DFT results

r2SCAN+rVV10 gives the reaction Hf-O + HBr → Hf-Br + H-O of one molecule with one Hf-O bond in a-HfO2 (product state for one 1.92 Å Hf–O bond chosen for a low-energy transition state, attacked Hf bonded to 7 O, leaving O bonded to 2 Hf with a bond angle of 113°) (remark: a learned potential made the glass; other bonds change too; the molecule falls apart with no barrier; the attacked bond doesn't fully break) a partial charge of the attacked hafnium from Bader analysis of 2.61 e, a net Bader charge on the departing O of -1.31 e, a q_Bader(Br of the molecule) of -0.60 e and a Bader charge on the transferred H atom of 0.62 e.

r2SCAN+rVV10 predicts that the reaction Hf-O + HCl → Hf-Cl + H-O of one molecule with one Hf-O bond in a-HfSiO4 (at one 1.99 Å bond picked for a low transition state, with the attacked Hf bonded to 5 O, and the leaving O to 1 Si and 1 Hf at an angle of 109° to the bond, before the molecule comes) (remark: a learned potential made the glass) has a partial charge of the attacked hafnium from Bader analysis of 2.59 e and a net Bader charge on the departing O of -1.46 e.